{"compound": "Cs₂CdPbBr₆", "space_group": "Fm3̄m", "system": "+1% biaxial strain in the (001) plane", "method": "PET-OMat-S (machine-learned potential)", "volume per atom [Å^3/atom]": 39.7}
{"compound": "wolframite-type NiWO₄", "system": "-3.6% uniaxial strain along [001]", "observed": "unstrained NiWO4 (wolframite, P2/c): band gap = 2.97 eV", "method": "r2SCAN meta-GGA", "calculated energy band gap [eV]": 1.73}
{"compound": "ordered Mg₀.₅Zn₀.₅O", "space_group": "Pmn2₁", "system": "-1% uniaxial strain along [010]", "method": "rigid-ion Morse (force field)", "strain energy E_s [meV/atom]": 0.323, "uniaxial stress σ (positive in tension) [GPa]": -0.886}
{"compound": "NaHgCrF₆", "space_group": "P4₂nm", "method": "PBE+U", "volume per atom [Å^3/atom]": 14.7}
{"compound": "Zn₂GeP₂Br₂", "space_group": "C2", "method": "HSE06@PBE", "calculated energy band gap [eV]": 1.22}
{"compound": "TiPt₃Si₃Ge", "space_group": "Pm", "method": "PET-MAD-S 1.6 (machine-learned potential)", "volume per atom [Å^3/atom]": 15.6}
{"compound": "ordered Hf₀.₅Zr₀.₅C", "space_group": "P4/nmm", "method": "r2SCAN meta-GGA", "remark": "doubtful: it includes the strain energy of another functional's geometry", "formation energy from the elements [eV per atom]": -1.12}
{"compound": "ordered Hf₀.₅Zr₀.₅O₂", "space_group": "P4̄m2", "system": "+3% biaxial strain in the (001) plane, other dimensions held", "method": "DFT (PBE)", "strain energy E_s [meV/atom]": 33.29, "average of the two in-plane principal stresses (tension taken as positive) [GPa]": 15.12}